DFT results

Crystal  Space group  System  Method  Result
CdHgSSe  Cm  -  r2SCAN meta-GGA  lattice constant a 27.95 Å; lattice constant b 4.267 Å; lattice constant c 7.380 Å
OsTlOCl4  -  O-site N (N(O)) in a sheet, 1 of 4 replaced  r2SCAN meta-GGA  lattice constant a 3.705 Å; lattice constant b 7.359 Å; height between the outermost atoms 3.286 Å; mean distance from the doped site to its 2 nearest neighbours 1.771 Å; change in area per atom 0.797 %
Rb2NaScBr6  I4/m  Te substituting for Br (2-fold site), 1 in 30  r2SCAN meta-GGA  lattice constant a 7.653 Å; lattice constant c 11.33 Å; mean distance from the doped site to its 2 nearest neighbours 2.940 Å; change in volume per atom 0.967 %
ordered In0.25Ga0.75Sb  R3m  -  DFT (PBEsol)  lattice constant a 4.395 Å; lattice constant c 86.22 Å
tetragonal YSi2  -  Si-site Ga (Ga(Si)), 1 of 36 replaced  r2SCAN meta-GGA  lattice constant a 3.993 Å; lattice constant c 14.47 Å; mean distance from the doped site to its 3 nearest neighbours 2.388 Å; change in volume per atom 0.196 %
BaCu2GaS4  I-42m  -  r2SCAN meta-GGA  lattice constant a 6.405 Å; lattice constant c 8.227 Å
Pb7S4Se3  C2/m  -  r2SCAN meta-GGA  lattice constant a 7.421 Å; lattice constant b 4.286 Å; lattice constant c 24.62 Å
ordered GaTe0.5S0.5  -  Ga-site Cd (Cd(Ga)) (next to 1 Ga, 1 S and 2 Te) in a sheet, 1 of 16 replaced  r2SCAN meta-GGA  lattice constant a 3.789 Å; lattice constant b 6.708 Å; height between the outermost atoms 5.493 Å; mean distance from the doped site to its 4 nearest neighbours 2.702 Å; change in area per atom -0.820 %
MgPb2SSe2  Imm2  Pb-site In (In(Pb)) (site 2 of 2), 10% In substitution  r2SCAN meta-GGA  lattice constant a 4.073 Å; lattice constant b 5.945 Å; lattice constant c 12.57 Å; mean distance from the doped site to its 6 nearest neighbours 2.957 Å; change in volume per atom -0.979 %
A15 Cr3Rh  -  Rh-site Hf (Hf(Rh)), 25% Hf substitution  DFT (PBEsol)  lattice constant a 4.627 Å; mean distance from the doped site to its 12 nearest neighbours 2.667 Å; change in volume per atom 3.571 %
Zn2PbGeAs4  C2  -  DFT (PBEsol)  lattice constant a 8.179 Å; lattice constant b 11.62 Å; lattice constant c 5.786 Å; density 6.060 g/cm³; mean distance to the nearest neighbour 2.474 Å; mean distance from Pb to its 4 nearest neighbours 2.694 Å
cubic inverse perovskite Ca3SiO  -  Si-site Bi (Bi(Si)), 1 of 7 replaced  r2SCAN meta-GGA  lattice constant a 4.713 Å; mean distance from the doped site to its 12 nearest neighbours 3.412 Å; change in volume per atom 1.099 %
SrAu4Zn6  P-6m2  -  r2SCAN meta-GGA  lattice constant a 7.351 Å; lattice constant c 4.269 Å
Pd2Au3In2  C2/m  -  r2SCAN meta-GGA  lattice constant a 8.873 Å; lattice constant b 4.160 Å; lattice constant c 6.803 Å; density 13.88 g/cm³; mean distance to the nearest neighbour 2.806 Å; β of the conventional cell 100.1 °
TiPtNiZn  I-4m2  Nb substituting for Ti, 1 in 8  r2SCAN meta-GGA  lattice constant a 3.867 Å; lattice constant c 7.284 Å; mean distance from the doped site to its 12 nearest neighbours 2.700 Å; change in volume per atom 0.750 %
SrScSb  P4/nmm  -  r2SCAN meta-GGA  lattice constant a 4.574 Å; lattice constant c 8.644 Å
LiMgCl2Br  P2_1/m  -  r2SCAN meta-GGA  lattice constant a 6.504 Å; lattice constant b 3.792 Å; lattice constant c 9.448 Å
Si2GeSn  I212121  -  r2SCAN meta-GGA  lattice constant a 5.763 Å; lattice constant b 5.763 Å; lattice constant c 11.60 Å
Co2AgAl2  R3m  Al-site Pb (Pb(Al)) (next to 3 Ag, 6 Al and 3 Co), 1 of 14 replaced  r2SCAN meta-GGA  lattice constant a 2.756 Å; lattice constant c 31.98 Å; mean distance from the doped site to its 12 nearest neighbours 2.874 Å; change in volume per atom 3.877 %
Mo2Re2S5Te3  Pm  -  r²SCAN+rVV10  lattice constant a 5.704 Å; lattice constant b 3.248 Å; lattice constant c 13.33 Å
CaC6  P6_3/mmc  -  r2SCAN meta-GGA  lattice constant a 4.328 Å; lattice constant c 8.933 Å
Ti3Co4Cu  R-3m  Co-site Pt (Pt(Co)) (next to 6 Co, 3 Cu and 5 Ti), 1 of 16 replaced  r2SCAN meta-GGA  lattice constant a 4.154 Å; lattice constant c 20.40 Å; mean distance from the doped site to its 14 nearest neighbours 2.757 Å; change in volume per atom 4.506 %
CaRhCu4  F-43m  Cu-site Zn (Zn(Cu)), 1 of 16 replaced  r2SCAN meta-GGA  lattice constant a 6.981 Å; mean distance from the doped site to its 6 nearest neighbours 2.479 Å; change in volume per atom 0.721 %
MoB3  R-3m  -  r2SCAN meta-GGA  lattice constant a 5.206 Å; lattice constant c 9.350 Å
W4STe7  P1  Mo substituting for W (site 1 of 4), 1 in 8  r²SCAN+rVV10  lattice constant a 3.489 Å; lattice constant b 6.039 Å; lattice constant c 14.56 Å; mean distance from the doped site to its 6 nearest neighbours 2.671 Å; change in volume per atom 0.018 %
In4Ga4P7As  Cm  In-site Cd (Cd(In)) (site 1 of 4), 1 of 12 replaced  r2SCAN meta-GGA  lattice constant a 13.45 Å; lattice constant b 4.019 Å; lattice constant c 13.97 Å; mean distance from the doped site to its 4 nearest neighbours 2.520 Å; change in volume per atom -0.173 %
ZrNbNi2Si4  P4mm  -  r2SCAN meta-GGA  lattice constant a 3.603 Å; lattice constant c 8.903 Å; density 5.947 g/cm³; mean distance to the nearest neighbour 2.454 Å; mean distance from Zr to its 12 nearest neighbours 2.878 Å
La2NSeF  C2/m  -  HSE06 hybrid DFT  lattice constant a 13.64 Å; lattice constant b 4.069 Å; lattice constant c 9.901 Å; density 5.845 g/cm³; mean distance to the nearest neighbour 2.533 Å; β of the conventional cell 126.3 °
Pd8Si2P  P-1  -  r2SCAN meta-GGA  lattice constant a 4.021 Å; lattice constant b 5.596 Å; lattice constant c 7.611 Å
InGa4AsSb4  R3m  -  r2SCAN meta-GGA  lattice constant a 4.333 Å; lattice constant c 53.25 Å; density 5.499 g/cm³; mean distance to the nearest neighbour 2.619 Å; shortest distance between two atoms 2.463 Å
Ti4AuSbN2  P-6m2  -  r2SCAN meta-GGA  lattice constant a 3.132 Å; lattice constant c 13.10 Å
Hf3NbC4  Cmmm  C-site Si (Si(C)) (next to 4 Hf and 2 Nb), 1 of 16 replaced  r2SCAN meta-GGA  lattice constant a 6.571 Å; lattice constant b 9.276 Å; lattice constant c 3.281 Å; mean distance from the doped site to its 6 nearest neighbours 2.457 Å; change in volume per atom 3.010 %